[DFT-PBEsol] orthorhombic Cs₄Pb₂Cl₄IBr₃ in #38: directional harmonic mean hole mass ⟨1/m_h*⟩⁻¹ = 0.372 mₑ, alloy formation enthalpy from the I4/mmm parent compounds Cs₂PbCl₂Br₂ and Cs₂PbCl₂I₂ = 1.740 meV per atom
[rVV10] monoclinic AsSe₂ in #5, freestanding sheet, layer number N = 1: directional harmonic mean hole mass ⟨1/m_h*⟩⁻¹ = 0.370 mₑ
[HSE06+D3(BJ)] AlGaS2I2 in Pc: directional harmonic mean hole mass ⟨1/m_h*⟩⁻¹ = 0.720 mₑ, isotropic shear modulus μ (Hill approximation) = 14.14 GPa, Young's modulus (Voigt–Reuss–Hill average) = 34.84 GPa, max. Γ phonon freq. (computed cell) = 445.4 cm-1, alloy formation enthalpy from the Pmn21 parent compounds GaSI and AlSI = 0.676 meV per atom, Poisson's ratio (Voigt–Reuss–Hill average) = 0.232
[TASK] SnZrO3 in R-3, sheet, 3 layers: directional harmonic mean hole mass ⟨1/m_h*⟩⁻¹ = 0.638 mₑ
[DFT-r2SCAN] rhombohedral HgGe₂S₂ in #166: directional harmonic mean hole mass ⟨1/m_h*⟩⁻¹ = 0.448 mₑ
[DFT-r2SCAN] monoclinic Li₈ZnCdN₄ (lithium zinc cadmium nitride) in #10: directional harmonic mean hole mass ⟨1/m_h*⟩⁻¹ = 1.222 mₑ, median of the energy distribution of optical transitions = 4.681 eV
[DFT-r2SCAN] monoclinic Cs₂Ga₂AsPO in #8 (remark: doubtful): directional harmonic mean hole mass ⟨1/m_h*⟩⁻¹ = 0.547 mₑ
[DFT-r2SCAN] monoclinic Ge₄N₄SO in #8: directional harmonic mean hole mass ⟨1/m_h*⟩⁻¹ = 2.084 mₑ, alloy formation enthalpy from the Cmc21 parent compounds Ge₂N₂O and Ge₂N₂S = 3.078 meV per atom
[MS0] tetragonal Sc₂Ag₂CrW₃O₁₆ in #115: directional harmonic mean hole mass ⟨1/m_h*⟩⁻¹ = 2.195 mₑ
[DFT-PBEsol] tetragonal Rb₃Tl₂AgO₂S in #115 (remark: doubtful): directional harmonic mean hole mass ⟨1/m_h*⟩⁻¹ = 0.644 mₑ
[r2SCAN+rVV10] tetragonal SrCaCr₂O₈ (strontium calcium chromium oxide) in #119: directional harmonic mean hole mass ⟨1/m_h*⟩⁻¹ = 4.785 mₑ
[DFT-r2SCAN] orthorhombic YSc₂N₃ (yttrium scandium nitride) in #59: directional harmonic mean hole mass ⟨1/m_h*⟩⁻¹ = 0.362 mₑ
[DFT-r2SCAN] triclinic CdPbHg₂Zn₂S₆ in #1: directional harmonic mean hole mass ⟨1/m_h*⟩⁻¹ = 0.609 mₑ, alloy formation enthalpy from the C2 parent compounds CdHgZnS₃ and PbHgZnS₃ = 9.368 meV per atom
[r2SCAN+rVV10] Pb3CdSSe3 in Cm: directional harmonic mean hole mass ⟨1/m_h*⟩⁻¹ = 0.262 mₑ
[DFT-PBEsol] orthorhombic Cu₂CdSiTe₄ in #42: directional harmonic mean hole mass ⟨1/m_h*⟩⁻¹ = 0.127 mₑ
[DFT-r2SCAN] monoclinic Mg₃CdZnS₃Se₂ in #8: directional harmonic mean hole mass ⟨1/m_h*⟩⁻¹ = 0.564 mₑ, alloy formation enthalpy from the Cm parent compounds Cd₄ZnS₃Se₂ and Mg₄ZnS₃Se₂ = 4.272 meV per atom
[DFT (LDA)] orthorhombic Ge₂SSe in #26, freestanding sheet, layer count 2: directional harmonic mean hole mass ⟨1/m_h*⟩⁻¹ = 0.199 mₑ
[DFT-r2SCAN] monoclinic BaSrIn₄O₈ (barium strontium indium oxide) in #6: directional harmonic mean hole mass ⟨1/m_h*⟩⁻¹ = 1.482 mₑ, median of the energy distribution of optical transitions = 8.730 eV, alloy formation enthalpy from the P21/m parent compounds BaIn₂O₄ and SrIn₂O₄ = 6.190 meV per atom
[DFT-HSE06] CrPS3Te in C2/m, sheet, 1 layer: directional harmonic mean hole mass ⟨1/m_h*⟩⁻¹ = 1.165 mₑ, largest atomic spin magnetic moment = 2.994 μ_B
[r2SCAN+D3(BJ)] monoclinic BiInSb₂Se₆ in #8 (remark: doubtful): directional harmonic mean hole mass ⟨1/m_h*⟩⁻¹ = 0.567 mₑ
[r2SCAN+D3(BJ)] monoclinic Hf₃Zr₂S₆Se₄ in #8: directional harmonic mean hole mass ⟨1/m_h*⟩⁻¹ = 0.655 mₑ
[SCAN] NaLi2Lu3Rh3Sb3 in Imm2: directional harmonic mean hole mass ⟨1/m_h*⟩⁻¹ = 0.218 mₑ
[mBJ] Ag2CdSnS3Se in Cm: directional harmonic mean hole mass ⟨1/m_h*⟩⁻¹ = 0.593 mₑ, median of the energy distribution of optical transitions = 5.978 eV
[TASK] monoclinic WMoS₃Te in #6, freestanding sheet, layer number N = 1 (remark: doubtful): directional harmonic mean hole mass ⟨1/m_h*⟩⁻¹ = 2.958 mₑ